First-principles data

Task: estimate the HSE06+SOC result for holes in LaP3O9 [C2221].
Answer: max. power factor/τ (T = 300 K) 15 ×10¹⁰ W/(m K² s), max. power factor/τ (T = 600 K) 20 ×10¹⁰ W/(m K² s) and max. power factor/τ (T = 900 K) 19 ×10¹⁰ W/(m K² s)

Q: What does r2SCAN and r2SCAN+rVV10 give for CsNaS [P4/nmm]?
A: The electronic contribution to the dielectric constant is 3.60, the ionic contribution to the dielectric constant is 4.52, the refractive index (RI) is 1.90, the birefringence is 0.005, the sub-bandgap reflectance is 0.096 and the α_e is 9.81 Å³ per formula unit.